DFT results

Within MS0, Mg8S3O2SeTe2 (space group Pmm2) (remark: doubtful: it includes the strain energy of another functional's geometry) is found to have a formation energy of -1.5 eV/atom.

monoclinic MgBeGe2P4 (space group C2, #5) was studied in evGW@r2SCAN, where its onset of strong absorption (10 per μm) equals 2.879 eV, its reflectance at 589 nm equals 28.45 %, its refractive index at 589 nm equals 3.286, its extinction coefficient at 589 nm equals 0.004, its refractive index at 193 nm equals 2.011 and its extinction coefficient at 193 nm equals 2.775.

Within MS1, the monoclinic magnesium pyrovanadate (110) surface (space group C2/m, #12) (15.1 Å thick) is found to have a calculated band gap of 3.3 eV.

Within r2SCAN, cubic CrMo3Fe16Rh4 intermetallic (space group P-43m, #215) (remark: doubtful) is found to have a formation energy of 0.1 eV/atom.

A Sn_Ga center (site 2 of 2) in monoclinic ordered Sc0.5Ga0.5N (space group Cm, #8) (site fraction 1/8) was studied in HSE06, where its calculated widest gap near the Fermi level equals 2.655 eV and its calculated gap between filled and empty levels equals 0.000 eV.

Within HISS, a Si_Al center (site 1 of 3) in trigonal InGa4Al3Se8 (indium gallium aluminum selenide) (space group P3m1, #156) (site fraction 1/12) is found to have a calculated gap between filled and empty levels of 0.000 eV.

The (110) surface plane of tetragonal Nb3Au intermetallic (space group P4/mmm, #123) (11.9 Å thick) was studied in HSE06, where its work function equals 4.4 eV.

Within HISS, the monoclinic BaPt2GeBi (100) surface (space group P2_1/m, #11) (19.1 Å thick) (remark: doubtful: it includes the strain energy of another functional's geometry) is found to have a surface energy of 0.7 J/m2.

Within WC, a neutral Si-on-Ru antisite in MgRuSi4 (space group Fmmm) (24-atom cell, from the pure elements) (remark: doubtful: it includes the strain energy of another functional's geometry) is found to have a formation energy of 5.0 eV.

Within optPBE-vdW, MgCd2Hg2O5 (space group C2/m) (remark: doubtful: the cell and its end members may not have kept one structure) is found to have an energy of mixing from MgCd4O5 and MgHg4O5 in the I4/m structure of 4.646 meV/atom.

The (010) surface of Cs2Cd2SPo2 (space group C2/m) (4.7 Å film) was studied in r2SCAN+rVV10 (remark: doubtful: it includes the strain energy of another functional's geometry), where its surface energy equals 0.3 J/m2.

Within mBEEF, the (100) surface of TiPd2Au4 (space group C2/m) (13.5 Å film) is found to have a work function of 4.9 eV.

monoclinic AlGaSSe2 (space group Cc, #9) was studied in PET-MAD-S 1.6 (machine-learned potential), where its volume equals 24 Å³/atom.

The (110) surface plane of tetragonal Ni3InAl2 intermetallic (space group P4/mmm, #123) (8.3 Å thick) was studied in PBEsol, where its work function equals 4.7 eV.

Within r2SCAN, the (100) surface of Ti5Au2Al (space group I4/mmm) (4.0 Å film) is found to have a mean distance to the nearest neighbour of 2.713 Å, a distance between the film's outermost nuclei of 1.899 Å and a shortest distance between two atoms of 2.673 Å.

The (110) surface plane of cubic VNi2Al intermetallic (space group Fm-3m, #225) (10.1 Å thick) was studied in LDA, where its work function equals 4.8 eV.

Within r2SCAN, a neutral Pb vacancy (site 2 of 4) in Pb8S4Se3Te (space group P-1) (32-atom cell) is found to have a calculated widest gap near the Fermi level of 0.884 eV and a calculated gap between filled and empty levels of 0.000 eV.

A neutral H_i center in tetragonal BaMgAsH (space group P4/nmm, #129) (32-atom cell, μi = μi(pure element)) was studied in r2SCAN+D3(BJ) (remark: doubtful: it includes the strain energy of another functional's geometry), where its formation energy equals 1.3 eV.

orthorhombic Ru2PtNiSi4 (ruthenium platinum nickel silicide) (space group Amm2, #38) was studied in r2SCAN, where its density of states within about 0.4 eV of the Fermi level equals 0.449 states/eV per atom.

Li substituting for Ge in Hf2Ge (space group I4/mcm) (1 in 8) was studied in r2SCAN, where its lattice constant a equals 6.615 Å, its lattice constant c equals 5.277 Å, its mean distance from the doped site to its 10 nearest neighbours equals 2.797 Å and its change in volume per atom equals 0.257 %.

Within PBEsol, a Mg_Ti center in cubic TiIrCoSi (titanium iridium cobalt silicide) (space group F-43m, #216) (x_Mg = 12.5%) (remark: not the ground state) is found to have a density of states within about 0.4 eV of the Fermi level of 0.492 states/eV per atom, a spin polarisation near the Fermi level of 8.75 %, a net spin moment of the cell of 13.98 μB and a largest spin moment on one atom of 1.315 μB.

Within r2SCAN, the (10-10) surface plane of hexagonal V5Cr intermetallic (space group P6_3/mmc, #194) (12.8 Å thick) is found to have a mean distance to the nearest neighbour of 2.461 Å, a distance between the film's outermost nuclei of 11.63 Å and a shortest distance between two atoms of 2.270 Å.

Within LAK, an Al_Ge center (next to 3 S and 3 Te) in trigonal SnGe2STe2 (space group P3m1, #156) (site fraction 1/8) (remark: doubtful: it includes the strain energy of another functional's geometry) is found to have a substitution energy of 0.1 eV.

hexagonal WSi2 (space group P6222) was studied in r2SCAN+rVV10, where its calculated gap between filled and empty levels equals 0.122 eV.

Within r2SCAN+rVV10, a sheet of ZrNiBi (space group Cmcm) (1 layer) is found to have a cleavage energy of 0.5 J/m2.

Within MACE-MPA-0 (machine-learned potential), a neutral V_O center in cubic La3ZrO (lanthanum zirconium oxide) (space group Pm-3m, #221) (40-atom cell, μi = μi(pure element)) is found to have a formation energy of 6.3 eV.

A K_Ba center (site 2 of 2) in trigonal Ba3ZrFe2O9 (barium zirconium iron oxide) (space group P-3m1, #164) (site fraction 1/9) was studied in MS1 (remark: doubtful: the cells may differ in a second way, such as a distortion that only some of them made, so their differences needn't come from the stated change), where its largest spin moment on one atom equals 3.943 μB.

Within EV93, the clinopyroxene CaZnGe2O6 (001) surface (space group C2/c, #15) (10.5 Å thick) is found to have an ionization energy of 5.7 eV.

Within HSE03, a Zn_Ag center in tetragonal Hf2AgCu intermetallic (space group P4mm, #99) (site fraction 1/8) is found to have a density of states within about 0.4 eV of the Fermi level of 0.441 states/eV per atom.

Within HISS, a Nb_Mo center (site 1 of 4) in hexagonal Mo3RuN4 (molybdenum ruthenium nitride) (space group P-6m2, #187) (x_Nb = 16.7%) (remark: doubtful: a reported test of magnetic order or of stability may not show what is said of it) is found to have a density of states within about 0.4 eV of the Fermi level of 0.322 states/eV per atom.

Within r2SCAN, a neutral Nb_Sc center in tetragonal ScNb2Si2 (scandium niobium silicide) (space group P4/mbm, #127) (30-atom cell, μi = μi(pure element)) is found to have a formation energy of 0.1 eV.

A neutral Pt_Ti center (14-fold site) in hexagonal Ti6PtSn2 intermetallic (space group P-62m, #189) (27 atoms/cell) was studied in rev-vdW-DF2, where its density of states within about 0.4 eV of the Fermi level equals 1.091 states/eV per atom.